DFT results

Calculations on Ti₂Rh₂Co₂ZnAl [#99] with MACE-MPA-0 (machine-learned potential) yield an energy difference ΔE with respect to the P-4m2 ordered configuration of -28.26 meV atom⁻¹.
With DFT (r2SCAN), we obtain for Mg₂MoO₅ [#63] (under 15 GPa) a calculated direct band gap of 2.383 eV.